| crystal | symmetry | system | functional | result |
|---|---|---|---|---|
| MgScPt₆ | P4/mmm | - | r2SCAN | N(E) within ~0.4 eV of EF 0.693 states/eV per atom |
| AlB6P5As2 | Cm | neutral Al-on-P antisite (site 2 of 5), 42-atom cell | r2SCAN | N(E) within ~0.4 eV of EF 0.085 states/eV per atom |
| Mg₁₀Ag₁₂CdPb | C2/m | - | SG4 | N(E) within ~0.4 eV of EF 0.286 states/eV per atom |
| In₄Al₂N₅As | Cm | - | HSE06 | N(E) within ~0.4 eV of EF 0.051 states/eV per atom |
| La₂Rh₄AgSb₃ | P-4m2 | point defect Y(La), 1 of 8 replaced | r2SCAN+rVV10 | N(E) within ~0.4 eV of EF 0.557 states/eV per atom |
| TiMoAl₄ | I-4m2 | point defect W(Mo), 1 of 4 replaced | PBEsol | N(E) within ~0.4 eV of EF 0.623 states/eV per atom |
| Sc₅Au₄In | P4/mmm | neutral point defect Sc(Au) (site 1 of 2), 40-site supercell | r2SCAN | N(E) within ~0.4 eV of EF 0.802 states/eV per atom |
| TiTaRuCo | Pmmm | point defect W(Ta), 1 of 8 replaced | r2SCAN | N(E) within ~0.4 eV of EF 0.498 states/eV per atom; spin polarisation in the vicinity of the Fermi level 42.85 %; total spin moment ms of the cell 14.5 μB; maximum spin magnetic moment on a single atom 1.651 μB |